First-principles data

## In1 Ru4 Zr5 in P4/mmm
r2SCAN results
computed bandgap energy: 0.00 eV

## Ga1 In3 Sn3 in P-1
HSE06 results
computed bandgap energy: 0.00 eV

## sulfur in C2
HSE06 results
computed bandgap energy: 3.09 eV
expt.: S (Fddd): band gap = 2.65 eV (direct)

## Cu3 Pd3 S8 in R-3m
HSE06 results
computed bandgap energy: 0.00 eV

## Cu1 F6 K1 Sc1 in C2
HSE06 results
computed bandgap energy: 4.90 eV

## barium arsenate in R-3m
GW (G0W0@r²SCAN) results
computed bandgap energy: 7.33 eV

## Cu1 Dy3 Se7 Si1 in P63
HSE06 results
remark: 4f levels left out
computed bandgap energy: 2.43 eV

## Br1 Dy1 Mo1 O4 in P-1
HSE06 results
remark: 4f levels left out
computed bandgap energy: 2.93 eV

## Br4 Cs2 F2 Ta1 in C2/m
r²SCAN+rVV10 results
computed bandgap energy: 1.52 eV

## MgIn2Te4 in I-42m
HSE06 results
computed bandgap energy: 1.52 eV

## Cu1 Mg1 Ti1 Zn1 in F-43m
r2SCAN results
computed bandgap energy: 0.00 eV

## C16H12Cu2HgI4N2S in C2/c
HSE06 results
computed bandgap energy: 2.45 eV

## Ga3 Ir1 Sc4 in P4/mmm
r2SCAN results
computed bandgap energy: 0.00 eV

## Eu2Mn5Al12 in R-3m
r2SCAN results
computed bandgap energy: 0.00 eV

## Cd1 Ga1 S1 Sb1 in R3m
r²SCAN+rVV10 results
computed bandgap energy: 0.52 eV

## Pm1 S3 Tb1 in Pnma
HSE06 results
remark: 4f levels left out
computed bandgap energy: 1.51 eV